defect chalcopyrite CdIn₂Te₄
functional: HSEsol
theoretical Eg (direct): 1.65 eV
D_calc: 5.84 g/cm3
energy above the lowest-energy combination of other phases: -18 meV per atom
experiment: smallest direct gap 1.25 eV, density 5.9 g/cm³ (defect chalcopyrite)

Bi₂Ge₃O₉ in P6₃/m
functional: HSEsol
theoretical Eg (direct): 4.56 eV
theoretical band-gap energy (incl. SOC): 4.41 eV
D_calc: 6.29 g/cm3
energy above the lowest-energy combination of other phases: 29 meV per atom